DFT-LDA run on tetragonal (P42/nmc) Hf0.5Zr0.5O2 with Y on 6.25% of the cation sites, Ce on 3.12% of the cation sites and compensating vacancies on 1.56% of the O sites, stress-free, one quasi-random Zr15Hf14Y2CeO63 cell (remark: not checked against measurements) finished: mean electronic dielectric constant = 5.42
HSE06 hybrid DFT run on m-phase HfO2 (P21/c) with a tin content of 18.8% of all cations, fully relaxed, single Hf26Sn6O64 SQS (remark: not checked against measurements) finished: mean electronic dielectric constant = 4.24